Calculated properties

We ran PBEsol+DMFT at 600 K with a fixed double counting, paramagnetic on ScNbFeSi2 (C2/m) (double counting: fixed, kelvin: 600) and found that its gap in the paramagnetic DMFT spectral function is 0.0 eV, its DFT+DMFT mass enhancement factor is 1.2, its γ_DMFT per f.u. is 7.3 mJ/(mol K²), its largest long-time local moment (z component, paramagnetic DMFT) is 0.3 μB and its maximum instantaneous local moment along a single axis (DMFT) is 1.74 μB.
We ran PBEsol+DMFT at 600 K with a fixed double counting, paramagnetic on LiBaMnAs2 (I-4m2) (double counting: fixed, kelvin: 600) and found that its gap in the paramagnetic DMFT spectral function is 0.0 eV, its largest long-time local moment (z component, paramagnetic DMFT) is 3.7 μB and its maximum instantaneous local moment along a single axis (DMFT) is 3.81 μB.
When sodium titanium selenide (NaTiSe2) (R-3m, rhombohedral) (double counting: fixed, kelvin: 600) is calculated with PBEsol+DMFT at 600 K with a fixed double counting, paramagnetic, the gap in the paramagnetic DMFT spectral function is 0.0 eV, the DFT+DMFT mass enhancement factor is 1.7, the γ_DMFT per f.u. is 18.8 mJ/(mol K²), the largest long-time local moment (z component, paramagnetic DMFT) is 0.6 μB and the maximum instantaneous local moment along a single axis (DMFT) is 1.58 μB.
We ran PBEsol+DMFT at 600 K with a fixed double counting, paramagnetic on yttrium iron silicide (YFe4Si2) (Pnnm, orthorhombic) and found that its gap in the paramagnetic DMFT spectral function is 0.0 eV, its DFT+DMFT mass enhancement factor is 3.0, its γ_DMFT per f.u. is 105.3 mJ/(mol K²), its maximum instantaneous local moment along a single axis (DMFT) is 2.17 μB and its largest long-time local moment (z component, paramagnetic DMFT) is 1.4 μB.
We ran PBEsol+DMFT at 600 K, paramagnetic on cobalt rhodium selenide (CoRh2Se4) (Fd-3m, cubic) (double counting: following, kelvin: 600) and found that its gap in the paramagnetic DMFT spectral function is 0.4 eV, its largest long-time local moment (z component, paramagnetic DMFT) is 2.7 μB and its maximum instantaneous local moment along a single axis (DMFT) is 2.80 μB.
We ran PBEsol+DMFT at 600 K, paramagnetic on barium chromium ruthenium oxide (Ba2CrRuO6) (P63mc, hexagonal) (double counting: following, kelvin: 600) and found that its gap in the paramagnetic DMFT spectral function is 1.0 eV, its largest long-time local moment (z component, paramagnetic DMFT) is 2.8 μB and its maximum instantaneous local moment along a single axis (DMFT) is 3.00 μB.
When LuV2Ga4 intermetallic (I4/mmm, tetragonal) (double counting: fixed, kelvin: 600) is calculated with PBEsol+DMFT at 600 K with a fixed double counting, paramagnetic, the gap in the paramagnetic DMFT spectral function is 0.0 eV, the DFT+DMFT mass enhancement factor is 1.4, the γ_DMFT per f.u. is 12.2 mJ/(mol K²), the largest long-time local moment (z component, paramagnetic DMFT) is 0.4 μB and the maximum instantaneous local moment along a single axis (DMFT) is 1.96 μB.
When yttrium chromium iron silicide (YCrFeSi2) (P4/nmm, tetragonal) (double counting: fixed, kelvin: 600) is calculated with PBEsol+DMFT at 600 K with a fixed double counting, paramagnetic, the gap in the paramagnetic DMFT spectral function is 0.0 eV, the DMFT persistent local moment is 2.5 μB and the equal-time local moment from DMFT is 3.06 μB.
When CdMnO2 (P4/mmm) (double counting: following, kelvin: 600) is calculated with PBEsol+DMFT at 600 K, paramagnetic, the gap in the paramagnetic DMFT spectral function is 1.7 eV, the largest long-time local moment (z component, paramagnetic DMFT) is 4.9 μB and the maximum instantaneous local moment along a single axis (DMFT) is 4.88 μB.
We ran PBEsol+DMFT at 600 K, paramagnetic on lithium manganese nitride (Li2Mn3N3) (Pmmn, orthorhombic) (double counting: following, kelvin: 600) and found that its gap in the paramagnetic DMFT spectral function is 0.0 eV, its largest long-time local moment (z component, paramagnetic DMFT) is 3.8 μB and its maximum instantaneous local moment along a single axis (DMFT) is 4.02 μB.
When yttrium nickel arsenide (YNi4As2) (P42/mnm, tetragonal) (double counting: fixed, kelvin: 600) is calculated with PBEsol+DMFT at 600 K with a fixed double counting, paramagnetic, the gap in the paramagnetic DMFT spectral function is 0.0 eV, the DFT+DMFT mass enhancement factor is 1.4, the γ_DMFT per f.u. is 15.1 mJ/(mol K²), the largest long-time local moment (z component, paramagnetic DMFT) is 0.1 μB and the maximum instantaneous local moment along a single axis (DMFT) is 1.00 μB.
When CaCrO3 (Pnma) (double counting: following, kelvin: 600) is calculated with PBEsol+DMFT at 600 K, paramagnetic, the gap in the paramagnetic DMFT spectral function is 0.0 eV, the DFT+DMFT mass enhancement factor is 3.5, the γ_DMFT per f.u. is 39.6 mJ/(mol K²), the largest long-time local moment (z component, paramagnetic DMFT) is 1.8 μB and the maximum instantaneous local moment along a single axis (DMFT) is 2.29 μB.
Experiment gives CsBaFe4As4 (phase not stated) a band gap of 0 eV (a metal, no gap). We ran PBEsol+DMFT at 600 K with a fixed double counting, paramagnetic on cesium barium iron arsenide (CsBaFe4As4) (P4/mmm, tetragonal) (double counting: fixed, kelvin: 600) and found that its gap in the paramagnetic DMFT spectral function is 0.0 eV, its DFT+DMFT mass enhancement factor is 3.1, its γ_DMFT per f.u. is 77.9 mJ/(mol K²), its largest long-time local moment (z component, paramagnetic DMFT) is 1.5 μB and its maximum instantaneous local moment along a single axis (DMFT) is 2.26 μB.
When rhodium cobalt germanide (Rh2CoGe) (I4/mmm, tetragonal) (u: 3.5, double counting: fixed, kelvin: 600) is calculated with PBEsol+DMFT at 600 K with U = 3.5 eV and a fixed double counting, paramagnetic, the gap in the paramagnetic DMFT spectral function is 0.0 eV, the largest long-time local moment (z component, paramagnetic DMFT) is 1.8 μB and the maximum instantaneous local moment along a single axis (DMFT) is 2.02 μB.
When titanium iron cobalt arsenide (Ti2FeCoAs2) (Immm, orthorhombic) (double counting: fixed, kelvin: 600) is calculated with PBEsol+DMFT at 600 K with a fixed double counting, paramagnetic, the gap in the paramagnetic DMFT spectral function is 0.0 eV, the largest long-time local moment (z component, paramagnetic DMFT) is 1.8 μB and the maximum instantaneous local moment along a single axis (DMFT) is 2.26 μB.
We ran PBEsol+DMFT at 600 K with a fixed double counting, paramagnetic on Ni2CoSn intermetallic (Cmcm, orthorhombic) (double counting: fixed, kelvin: 600) and found that its gap in the paramagnetic DMFT spectral function is 0.0 eV, its DFT+DMFT mass enhancement factor is 1.8, its γ_DMFT per f.u. is 28.3 mJ/(mol K²), its largest long-time local moment (z component, paramagnetic DMFT) is 0.6 μB and its maximum instantaneous local moment along a single axis (DMFT) is 1.49 μB.